{"formula": "TiNb2As", "sg": "I-4", "case": "(110) surface, 14.4 Å film", "xc": "HSE06", "density of electronic states g(E) within roughly 0.2 eV on either side of the Fermi level [states/eV per atom]": 0.550}
{"formula": "Pt3In8Ga", "sg": "Pm-3m", "case": "(1 1 1) facet, slab thickness = 7.4 Å", "xc": "r2SCAN", "density of electronic states g(E) within roughly 0.2 eV on either side of the Fermi level [states/eV per atom]": 0.376}